- tetragonal Ir₄Zn₃Sn (I4/mmm): SevenNet-0 (machine-learned potential) bulk modulus B 212 GPa
- monoclinic In₄GaSb₂As₃ (Cm), (100) biaxial strain, ε = +0.5%: DFT (PBEsol) computed band gap E_g 0.00 eV